According to r²SCAN, Pd2RhTi3 (Pmmm) has an electrons per atom (filled shells, Ti 3d) of 2.8, a band centre from the Fermi level (filled shells, Ti 3d) of -1.94 eV, an electrons per atom (filled shells, Rh 4d) of 8.3, a band centre from the Fermi level (filled shells, Rh 4d) of -3.10 eV, an electrons per atom (filled shells, Pd 4d) of 9.2 and a band centre from the Fermi level (filled shells, Pd 4d) of -3.93 eV.
According to r2SCAN+rVV10, C17H9Cl2NO3Pb (P-1) has an electrons per atom (filled shells, Cl 3p) of 5.5 and a band centre from the valence band top (filled shells, Cl 3p) of -1.46 eV.
According to r²SCAN, Ag3BaMg9 (C2/m) has an electrons per atom (filled shells, Ba 5p) of 6.0, a band centre from the Fermi level (filled shells, Ba 5p) of -13.61 eV, an electrons per atom (filled shells, Ag 4d) of 9.9 and a band centre from the Fermi level (filled shells, Ag 4d) of -5.12 eV.
According to r²SCAN, CaHfPt (P4/nmm) has an electrons per atom (filled shells, Hf 5d) of 3.2, a band centre from the Fermi level (filled shells, Hf 5d) of -2.41 eV, an electrons per atom (filled shells, Pt 5d) of 8.9 and a band centre from the Fermi level (filled shells, Pt 5d) of -4.00 eV.
According to r²SCAN, Ag4MgSr (F-43m) has an electrons per atom (filled shells, Ag 4d) of 9.9 and a band centre from the Fermi level (filled shells, Ag 4d) of -4.87 eV.
According to r2SCAN+rVV10, AsF6H3O (P-1) has an electrons per atom (filled shells, O 2p) of 4.9, a band centre from the valence band top (filled shells, O 2p) of -4.59 eV, an electrons per atom (filled shells, F 2p) of 5.5 and a band centre from the valence band top (filled shells, F 2p) of -1.73 eV.
According to r²SCAN, SrPdCuGa (R3m) has an electrons per atom (filled shells, Ga 4p) of 2.8 and a band centre from the Fermi level (filled shells, Ga 4p) of -2.64 eV.
At the r2SCAN+rVV10 level, Sc3Bi2Se (C2/m) shows an electrons per atom (filled shells, Se 4p) of 4.8 and a band centre from the Fermi level (filled shells, Se 4p) of -5.06 eV.
At the r²SCAN level, Ba2BiAlO6 (R-3m) shows an electrons per atom (filled shells, Ba 5p) of 5.9, a band centre from the valence band top (filled shells, Ba 5p) of -10.68 eV, an electrons per atom (filled shells, Bi 6s) of 0.9, a band centre from the valence band top (filled shells, Bi 6s) of -8.92 eV, an electrons per atom (filled shells, Bi 6p) of 1.2 and a band centre from the valence band top (filled shells, Bi 6p) of -4.16 eV.
According to r²SCAN, BaCa2 (Fd-3m) has an electrons per atom (filled shells, Ba 5p) of 6.0 and a band centre from the Fermi level (filled shells, Ba 5p) of -14.73 eV.
According to r²SCAN, Hf5In2 (C2/m) has an electrons per atom (filled shells, Hf 5d) of 3.0, a band centre from the Fermi level (filled shells, Hf 5d) of -1.66 eV, an electrons per atom (filled shells, In 5s) of 1.1, a band centre from the Fermi level (filled shells, In 5s) of -6.22 eV, an electrons per atom (filled shells, In 5p) of 2.4 and a band centre from the Fermi level (filled shells, In 5p) of -2.84 eV.
According to r²SCAN, Ga3La2Si (P-6m2) has an electrons per atom (filled shells, Ga 4p) of 2.2, a band centre from the Fermi level (filled shells, Ga 4p) of -2.60 eV, an electrons per atom (filled shells, Si 3p) of 2.8 and a band centre from the Fermi level (filled shells, Si 3p) of -3.07 eV.